compound  system  method  remark  result
bare Ir(111)  band of the rock of CH3 bonded to O (2 modes per cell) at the reacting site before the step OMe* + H* → MeOH (earlier: MeOH dissociates at a bond to H), 1.0 nm² cell  r2SCAN+rVV10  not checked against measurements  infrared intensity per cell for polarization perpendicular to the surface 7.5 km/mol
hydroxylated (101) face of α-cristobalite SiO$_2$ with 4.9 OH nm⁻² present as single silanols  band of the C-C stretch of CH bonded to two C and Ru (the lower in wavenumber of 2 such; one mode per cell) at the reacting site before the step O-Ru(C5H5)* + H2O + H2O → O-Ru(OH)* + CpH + H2O (earlier: RuCp2 binds at O-H and loses Cp as CpH), A$_{cell}$ = 1.6 nm²  rev-vdW-DF2  not checked against measurements  infrared intensity per cell for polarization perpendicular to the surface 5.1 km/mol
otherwise hydrogen-terminated Si(110) surface  band of the Ge-H stretch of GeH3 bonded to Si (4 modes per cell) at the reacting site after the step Ge2H6(g) → GeH3* + GeH3* (at two top atoms that face each other across a trough (bare Si and bare Si)), A$_{cell}$ = 1.3 nm²  PBEsol  not checked against measurements; the product may have lower forms; rough, from few k-points  infrared band strength per cell, summed over the two in-plane axes 490 km/mol
amorphous InGaZnO$_4$ with a surface OH density of 6.9 nm⁻²  band of the bend of OH bonded to Ga and W (the highest in wavenumber of 3 such; 2 modes per cell) at the reacting site after the step O-WF5* + H2O → O-WF4(OH)* + HF (earlier: WF6 binds at O-H and loses F as HF), A$_{cell}$ = 1.2 nm²  PBEsol  not checked against measurements; one small patch, and a learned potential made the glass; the product may have lower forms; rough, from few k-points  infrared band strength per cell, summed over the two in-plane axes 420 km/mol
NH$_2$/NH-terminated β-Si$_3$N$_4$(0001) (6.0 NH$_2$ nm⁻², 6.0 NH nm⁻²)  band of the antisymmetric N-H stretch of weakly hydrogen-bonded NH2 bonded to Si (one mode per cell) at the reacting site before the step N-H* + B2H6 → N-B2H5* + H2, A$_{cell}$ = 1.5 nm²  PBEsol  not checked against measurements  infrared intensity per cell for polarization perpendicular to the surface 7.7 km/mol
bare molybdenum (110) substrate  band of the in-plane vibration of H bonded to three Mo (the lower in wavenumber of 2 such; one mode per cell) at the reacting site after the step NMe2* → MeN=CH2* + H* (earlier: NMe2 is adsorbed alone), A$_{cell}$ = 1.1 nm²  rev-vdW-DF2  not checked against measurements; the product may have lower forms  infrared intensity per cell for polarization perpendicular to the surface 0.0 km/mol
amorphous Al$_2$O$_3$ with a surface OH density of 7.2 nm⁻²  band of the O-H stretch of OH bonded to Al (the lower in wavenumber of 2 such; one mode per cell) at the reacting site before the step O-H* + HfCl4 → O-HfCl3* + HCl, A$_{cell}$ = 1.1 nm²  PBEsol  not checked against measurements; one small patch, and a learned potential made the glass; other bonds also changed, which the equation doesn't show  infrared intensity per cell for polarization perpendicular to the surface 27 km/mol
bare ruthenium (0001) substrate  band of the Zn-C stretch of CH2 bonded to C and Zn (one mode per cell) at the reacting site after the step ZnEt2 → ZnEt* + Et*, A$_{cell}$ = 1.0 nm²  PBEsol  not checked against measurements; the product may have lower forms  infrared intensity per cell for polarization perpendicular to the surface 4.2 km/mol